Computed values

## C₁₂H₁₄BiBr₅N₂ (P2₁/c)
r²SCAN+rVV10 results
elastic constant (C44): 2.5 GPa
elastic constant (C55): 9.4 GPa
elastic constant (C66): 2.6 GPa
elastic constant (C15): -4.2 GPa
elastic constant (C25): -4.7 GPa
elastic constant (C35): 0.7 GPa

## Mg₂CuF₆ (P4₂/mnm)
r²SCAN+U results
computed least direct gap: 2.88 eV